## Cd₅S₄Se [I4̄]
PET-MAD-S 1.6 (machine-learned potential) results
elastic constant C44: 22.74 GPa
ν (Hill average): 0.384
longitudinal sound speed in the polycrystalline material: 3.979 km/s
transverse sound velocity v_t of the polycrystalline aggregate: 1.726 km/s
Debye temperature from elastic constants: 195.8 K

## KCd₂Zn₂As₃ [R3̄m]
GGA-PBEsol results
elastic constant C44: 13.49 GPa
ν (Hill average): 0.279
longitudinal sound speed in the polycrystalline material: 3.631 km/s
transverse sound velocity v_t of the polycrystalline aggregate: 2.012 km/s
Debye temperature from elastic constants: 232.1 K

## Pd₆AuSn [P6̄m2]
PET-MAD-S 1.6 (machine-learned potential) results
elastic constant C44: 37.12 GPa
ω_max(Γ) of the simulation cell: 201.0 cm-1
ν (Hill average): 0.367
longitudinal sound speed in the polycrystalline material: 4.182 km/s
transverse sound velocity v_t of the polycrystalline aggregate: 1.918 km/s
Debye temperature from elastic constants: 256.0 K

## Y₅PtAu₄ [P4/mmm]
MACE-MPA-0 (machine-learned potential) results
elastic constant C44: 33.85 GPa
ν (Hill average): 0.326
longitudinal sound speed in the polycrystalline material: 3.585 km/s
transverse sound velocity v_t of the polycrystalline aggregate: 1.821 km/s
Debye temperature from elastic constants: 213.4 K

## Hf₂Ti₂Cr₃N₇ [R3m]
MACE-MPA-0 (machine-learned potential) results
elastic constant C44: 112.6 GPa
ν (Hill average): 0.308

## Ba₆Sr₈Ni [R3̄]
MACE-MPA-0 (machine-learned potential) results
elastic constant C44: 6.28 GPa
ν (Hill average): 0.264
longitudinal sound speed in the polycrystalline material: 2.604 km/s
transverse sound velocity v_t of the polycrystalline aggregate: 1.474 km/s
Debye temperature from elastic constants: 128.8 K

## MoCr₄ [I4/m]
MACE-MPA-0 (machine-learned potential) results
elastic constant C44: 85.99 GPa
ν (Hill average): 0.314
longitudinal sound speed in the polycrystalline material: 7.025 km/s
transverse sound velocity v_t of the polycrystalline aggregate: 3.661 km/s
Debye temperature from elastic constants: 522.1 K

## Ag₂Cu₄Al [R3m]
EAM (force field) results
elastic constant C44: 31.81 GPa
ν (Hill average): 0.375
longitudinal sound speed in the polycrystalline material: 4.406 km/s
transverse sound velocity v_t of the polycrystalline aggregate: 1.968 km/s
Debye temperature from elastic constants: 271.9 K